DFT results

Si3H8 adsorbed on amorphous Si₂N₂O substrate exposing 1.7 NH₂, 3.4 OH and 3.4 NH sites per square nanometer (1.18 nm² periodic slab model) was studied in transition-state theory on HSE06-D3(BJ)//r²SCAN+rVV10 (remark: not checked against measurements; one patch of a glass that a learned potential made; the slab has a lower form), where its Arrhenius activation energy for molecular desorption (250 °C) equals 0.62 eV, its log10 of the rate constant for non-dissociative desorption in s⁻¹ at 150 °C equals 9.9, its log10 of the rate constant for non-dissociative desorption in s⁻¹ at 250 °C equals 11.3, its log10 of the rate constant for non-dissociative desorption in s⁻¹ at 350 °C equals 12.3 and its log10 of the rate constant for non-dissociative desorption in s⁻¹ at 450 °C equals 12.9. Within RPBE//rev-vdW-DF2, the decomposition of adsorbed CH₃NCH₂ to adsorbed CH₃NCH and adsorbed H on the silicon-terminated (10-11) face of hexagonal MoSi₂ is found to have a forward barrier Ea,fwd, referenced to the adsorbed reactant of 1.00 eV and an ETS relative to the gas-phase reactant of 0.07 eV. the third transition state in the aqueous cleavage of the Sn-O bond of Sn(OH)3-OZn(OH)(H2O)2 (a cluster model of an oxide of In, Ga, Zn or Sn, such as IGZO or ITO) by H2O2 (keeping its O-O bond) (3 further explicit waters, etchant at 1 mol/L, a path on which the metal first binds the new group; at this point: Sn-O breaks) was studied in ωB97M-V/SMD//B3LYP-D4, where its Wiberg index of the scissile Sn–O bond to the leaving group equals 0.03, its IAO partial charge of the central Sn equals 1.95 e and its partial charge on the leaving oxygen from intrinsic atomic orbital analysis equals -0.86 e. Within rev-vdW-DF2, Ti(C₂H₄)(CH₃)Cl₂(ads) → Ti(CH₃)Cl₂(ads) + C₂H₄(ads) on γ-TiAl(110) with Al termination is found to have a dTS(Ti-C), breaking bond of 3.79 Å, a ν_imag of the transition state (magnitude, slab frozen) of 58 cm⁻¹, a Bader charge on the adsorbate in the transition state (net) of -2.38 e and an E_ZPE(TS) − E_ZPE(IS) of -0.04 eV. Within r²SCAN on PBEsol geometries, randomly placed interstitial H atoms in Al₃Sc (space group Pm-3m, cubic) (12.0 defects per 100 lattice sites, starting position selected by DFT screening) (remark: the interstitials may not be on their most stable site) is found to have an electronic density of states at the Fermi energy, N(EF) of 0.30 states/(eV atom). TiNiGe (space group Pnma, orthorhombic) (structure optimized with r2SCAN, axes chosen so that c > a > b) was studied in HSE06 + Boltzmann transport with a constant relaxation time (remark: the same calculation in r2SCAN missed its lab check on Hall coefficients for a constant mean free path; its Fermi surface is small, so slight doping could change this greatly; so anisotropic that a polycrystal's value can lie far from the mean), where its 295 K ordinary Hall coeff. (low field, B along a, − for electrons, + for holes) equals -274 ×10⁻¹⁰ m³/C, its weak-field ordinary Hall coefficient at 295 K with the magnetic field along the b axis equals 72.4 ×10⁻¹⁰ m³/C, its 295 K low-field ordinary Hall coefficient (B along c, electrons negative, holes positive) equals 83.4 ×10⁻¹⁰ m³/C and its directionally averaged low-field Hall coefficient R0 at T = 295 K equals -39.5 ×10⁻¹⁰ m³/C. Within PBEsol, wurtzite AlN doped with 41.7% Gd on the cation sites (σ = 0, single SQS configuration, Al₂₈Gd₂₀N₄₈) is found to have an ε⊥^S (static, E ⊥ c) of 12.08 and an ε∥(0) for E ∥ c at fixed strain of 14.93. Within rev-vdW-DF2, Ru_ad on free-standing ML h-BN (remark: such values missed their lab check) is found to have a (+1/0) defect level above the top of the valence band of 0.19 eV, a position of the +1/0 defect transition level relative to E_vac of -5.79 eV, a (0/−1) defect level above the top of the valence band of 3.85 eV and a position of the 0/-1 defect transition level relative to E_vac of -2.13 eV.